First-principles data

| compound | space group | theory | remark | highest zone-center phonon frequency [cm-1] |
|---|---|---|---|---|
| Zr2RhGe | P21/m | hybrid DFT (HSE06) | without LO-TO splitting | 226 |
| Ni2Si3 | P63/mmc | DFT (PBEsol) | without LO-TO splitting | 380 |